{"compound": "hexagonal Fe2BaH6", "space_group": "P6/mmm, No. 191", "system": "(10-11) slab, 12.3 Å thick film", "method": "hybrid DFT (HSE06)", "calculated electronic band gap [eV]": 0.00}
{"compound": "tetragonal RuZr2Ge2", "space_group": "P4/mbm, No. 127", "system": "neutral Zr vacancy, 30-atom host supercell", "method": "v2-sregTM", "electronic density of states near the Fermi level (within about 0.4 eV) [states/eV per atom]": 0.519}
{"compound": "tetragonal Zn2Hf3", "space_group": "P4/mmm, No. 123", "system": "(1 0 1) slab, 9.5 Å thick film", "method": "HISS", "calculated electronic band gap [eV]": 0.00}
{"compound": "Co3Ga2Al", "space_group": "P4/mmm", "system": "neutral N interstitial, 24-atom cell", "method": "hybrid DFT (HSE06)", "net spin magnetic moment per cell [μ_B]": 8.703, "maximum local spin moment [μ_B]": 1.230}
{"compound": "trigonal W2ZrO8", "space_group": "P-3m1, No. 164", "method": "DFT (LDA)", "hole conductivity effective mass (directional harmonic mean) [m_e]": 4.609}
{"compound": "monoclinic Sn2Ge3C", "space_group": "Cm, No. 8", "system": "neutral Ge vacancy (next to 1 C), 30-atom host supercell, chemical potentials taken from the elemental phases", "method": "DFT (PBEsol)", "defect formation energy [eV]": 0.32}
{"compound": "Sc2PdAg", "space_group": "P4/mmm", "system": "(110) surface, 7.0 Å film", "method": "DFT (PBEsol)", "remark": "doubtful: the k-mesh, or the interpolation on it, may be too coarse", "electronic density of states near the Fermi level (within about 0.2 eV) [states/eV per atom]": 0.934}
{"compound": "hexagonal Zn3Zr", "space_group": "P63/mmc, No. 194", "system": "(0001) slab, 4.3 Å thick film", "method": "MS-B86bl", "remark": "doubtful: it includes the strain energy of another functional's geometry", "specific surface energy [J/m2]": 1.37}
{"compound": "cubic PuGe3", "space_group": "Pm-3m, No. 221", "system": "Si on the Ge site, Si doping level: 4.17%", "method": "DFT (r2SCAN)", "remark": "not the ground state", "electronic density of states near the Fermi level (within about 0.4 eV) [states/eV per atom]": 0.878, "spin polarization near the Fermi level [%]": 42.70, "net spin magnetic moment per cell [μ_B]": 39.45, "maximum local spin moment [μ_B]": 4.901}
{"compound": "hexagonal Sc3Sb2Te", "space_group": "P63/mmc, No. 194", "system": "neutral native Te interstitial, 48-atom host supercell, chemical potentials taken from the elemental phases", "method": "AM05", "remark": "doubtful: it includes the strain energy of another functional's geometry", "defect formation energy [eV]": 3.00}
{"compound": "orthorhombic PtIr3Ca2Si4", "space_group": "C222, No. 21", "system": "Ga on the Si site (site 2 of 3), site fraction 1/12", "method": "HSE12s", "electronic density of states near the Fermi level (within about 0.4 eV) [states/eV per atom]": 0.364}
{"compound": "cubic RuRb2I6", "space_group": "Fm-3m, No. 225", "method": "WC", "remark": "doubtful: it includes the strain energy of another functional's geometry", "formation energy from the elements [eV atom⁻¹]": -0.98}